r2SCAN+rVV10 run on ZrS4Cl6 in P-1 finished: S–S nearest-neighbor distance = 2.03 angstrom, nearest-neighbour Zr–Cl distance = 2.43 angstrom
r2SCAN+U run on FeZnRbCs5O5 in Cm, #8 finished: nearest-neighbour Fe–O distance = 1.87 angstrom, nearest-neighbour Zn–O distance = 1.89 angstrom, nearest-neighbour Cs–O distance = 2.85 angstrom, nearest-neighbour Rb–O distance = 2.93 angstrom